Calculated properties

DD-PBE0 on HSE06 geometries gives a silicon dopant on an aluminum site paired with a carbon dopant on an oxygen site in alpha-Al$_2$O$_3$ (charge +1, spin 1, about C1 symmetry, nucleus: Al with 5 O at 1.81 to 1.99 Å and 1 C at 2.18 Å, 2.18 Å from the atom with the most spin) a ²⁷Al nuclear quadrupole coupling constant (NQCC) of 4.46 MHz and a spin-up minus spin-down electron count in the atom's Voronoi cell of 0.072 electrons.

PBEsol on HSE06 geometries predicts that W on Al's site in wurtzite AlN (P63mc) (charge 0, spin 3/2, about Cs symmetry, nucleus: Al with 4 N at 1.88 to 1.89 Å, 3.23 Å from the atom with the most spin) (remark: the ground state is unsure) has a ²⁷Al nuclear quadrupole coupling constant (NQCC) of 2.49 MHz and a spin-up minus spin-down electron count in the atom's Voronoi cell of 0.022 electrons.